Calculated properties

Formula & Space group & Functional & Computed E_g^dir [eV] \\
\hline
BaSbTe3 & P212121, No. 19 & HSE06 & 0.84 \\